Compound & Symmetry & Theory & Formation energy per atom [eV/atom] \\
\hline
LaGe & Pnma & PBEsol & -0.9 \\
HfZr$_{2}$N$_{3}$ & Immm, No. 71 & SevenNet-0 (machine-learned potential) & -1.7 \\
Zr$_{12}$MnCoTe$_{4}$ & P$\bar{6}$2m, No. 189 & SevenNet-0 (machine-learned potential) & -0.5 \\